First-principles data

| Compound | Space group | Method | Result |
|---|---|---|---|
| BeMnPaO5 | C2/c, no. 15 | r2SCAN+U | field gradient Vzz (Be) 0.083 ×10²¹ V/m²; field gradient's asymmetry (Be) 0.66; quadrupole coupling size (Be) 0.106 MHz; highest NQR line (Be) 0.056 MHz; field gradient Vzz (Mn) 8.25 ×10²¹ V/m²; field gradient's asymmetry (Mn) 0.17 |
| Rb2SnBr4 | Cmmm, no. 65 | r2SCAN+rVV10 | field gradient Vzz (Rb) -3.23 ×10²¹ V/m²; field gradient's asymmetry (Rb) 0.02; quadrupole coupling size (Rb) 10.4 MHz; highest NQR line (Rb) 5.21 MHz; field gradient Vzz (Sn) 2.73 ×10²¹ V/m²; field gradient's asymmetry (Sn) 0.88 |
| LuAu4 | I4/m, no. 87 | r2SCAN meta-GGA | field gradient Vzz (Lu) -4.30 ×10²¹ V/m²; field gradient's asymmetry (Lu) 0.00; quadrupole coupling size (Lu) 363 MHz; highest NQR line (Lu) 77.8 MHz |
| HfTa2Sb | Cmcm, no. 63 | r2SCAN meta-GGA | field gradient Vzz (Hf) -15.7 ×10²¹ V/m²; field gradient's asymmetry (Hf) 0.64; quadrupole coupling size (Hf) 1280 MHz; highest NQR line (Hf) 262 MHz; field gradient Vzz (Sb) 2.90 ×10²¹ V/m²; field gradient's asymmetry (Sb) 0.24 |